Within DFT-r2SCAN, GaLi3As2 (No. 72) is found to have a c-axis hole effective mass of 0.33 m₀, an a-axis hole mass mh,a of 0.45 m₀ and a b-axis hole effective mass of 1.1 m₀. Within r2SCAN+U, MnPbLi2F6 (No. 146) is found to have a basal-plane hole effective mass of 33 m₀ and a c-axis hole effective mass of 47 m₀. C10H21NO7Zn (No. 2) was studied in r2SCAN+rVV10, where its hole eff. mass (18° from a) equals 6.1 m₀ and its hole eff. mass (9° from [1−10]) equals 23 m₀. Within r2SCAN+rVV10, SnHfO3 (No. 148) is found to have a basal-plane hole effective mass of 0.51 m₀ and a c-axis hole effective mass of 0.75 m₀. GaIn4AgSe8 (No. 111) was studied in r2SCAN+rVV10, where its basal-plane hole effective mass equals 0.88 m₀ and its c-axis hole effective mass equals 37 m₀. Ti2IBr3 (No. 31) was studied in r2SCAN+U+rVV10, where its a-axis hole mass mh,a equals 4.6 m₀ and its b-axis hole effective mass equals 8.0 m₀. C7H8ClN3O4 (No. 9) was studied in r2SCAN+rVV10, where its a-axis hole mass mh,a equals 1.5 m₀. O2AuF6 (No. 2) was studied in r2SCAN+rVV10, where its effective hole mass along a direction 2 degrees from the crystallographic b axis equals 2.7 m₀, its hole effective mass at 19° from the c axis equals 5.3 m₀ and its effective mass of holes at 19° to the bc-plane normal equals 23 m₀. Within r2SCAN+rVV10, KN2H6Br (No. 15) is found to have a b-axis hole effective mass of 3.6 m₀, an effective mass of holes at 13° to the ab-plane normal of 7.3 m₀ and a hole eff. mass (13° from a) of 9.8 m₀. Within r2SCAN+rVV10, Sr2PbS3 (Immm) is found to have a b-axis hole effective mass of 0.19 m₀, a c-axis hole effective mass of 2.8 m₀ and an a-axis hole mass mh,a of 6.4 m₀. Within r2SCAN+rVV10, GaCa2SbSe5 (No. 36) is found to have an a-axis hole mass mh,a of 0.35 m₀, a c-axis hole effective mass of 0.53 m₀ and a b-axis hole effective mass of 0.71 m₀. Within DFT-r2SCAN, NaLi2YSb2 (P-3m1) is found to have a basal-plane hole effective mass of 0.66 m₀ and a c-axis hole effective mass of 0.10 m₀. MnBe2Br6 (No. 72) was studied in r2SCAN+U+rVV10, where its a-axis hole mass mh,a equals 2.0 m₀, its b-axis hole effective mass equals 3.5 m₀ and its c-axis hole effective mass equals 6.0 m₀. N2H10P2O8 (No. 14) was studied in r2SCAN+rVV10, where its b-axis hole effective mass equals 10 m₀, its effective mass of holes at 16° to the bc-plane normal equals 17 m₀ and its hole effective mass at 16° from the c axis equals 26 m₀. Within DFT-r2SCAN, V2BaTeO8 (No. 12) is found to have a b-axis hole effective mass of 2.3 m₀, a hole effective mass along [101] of 2.6 m₀ and a hole eff. mass (6° from [10−1]) of 7.1 m₀. BeZn3S4 (No. 121) was studied in DFT-r2SCAN, where its basal-plane hole effective mass equals 0.77 m₀ and its c-axis hole effective mass equals 0.76 m₀. Within r2SCAN+rVV10, C16H18N2O3 (No. 4) is found to have a hole effective mass along [101] of 8.4 m₀ and a b-axis hole effective mass of 14 m₀. YGdO2Te (No. 107) was studied in DFT-r2SCAN, where its basal-plane hole effective mass equals 0.39 m₀ and its c-axis hole effective mass equals 6.1 m₀. Within r2SCAN+rVV10, Ge4SeS3 (No. 2) is found to have an effective mass of holes at 5° to the ab-plane normal of 0.58 m₀, an effective hole mass along a direction 39 degrees from the crystallographic b axis of 1.4 m₀ and an effective mass of holes at 42° to the bc-plane normal of 1.8 m₀. C4H5N3O5 (No. 36) was studied in r2SCAN+rVV10, where its c-axis hole effective mass equals 1.9 m₀ and its b-axis hole effective mass equals 4.6 m₀. Within DFT-r2SCAN, SnAg3P7 (No. 11) is found to have a b-axis hole effective mass of 0.35 m₀, a hole eff. mass (10° from [10−1]) of 1.0 m₀ and a hole eff. mass (9° from [101]) of 1.4 m₀. Within DFT-r2SCAN, IrSm3O7 (No. 6) is found to have a b-axis hole effective mass of 4.0 m₀, an effective mass of holes normal to the (100) plane of 7.6 m₀ and a c-axis hole effective mass of 12 m₀. Within r2SCAN+rVV10, Na3PmAc2Te6 (C2/m) is found to have a hole eff. mass (20° from [10−1]) of 0.49 m₀, a b-axis hole effective mass of 1.8 m₀ and a hole eff. mass (22° from [101]) of 1.9 m₀. ScPdCaO4 (No. 15) was studied in DFT-r2SCAN, where its effective mass of holes at 10° to the bc-plane normal equals 6.5 m₀, its b-axis hole effective mass equals 7.8 m₀ and its hole effective mass at 10° from the c axis equals 9.5 m₀.